DFT results

hybrid DFT (HSE06) gives Mg on Hf's site next to interstitial H in HfZrO4 in Pc (polar orthorhombic phase, Hf and Zr in alternate (001) planes, charge 0, spin 1/2, about C1 symmetry) (remark: this charge is never the stable one) a net spin on all the H atoms of 0.00 electrons, a net spin on all the Hf atoms of -0.01 electrons, a net spin on all the Mg atoms of -0.01 electrons, a net spin on all the O atoms of 1.03 electrons and a net spin on all the Zr atoms of -0.02 electrons.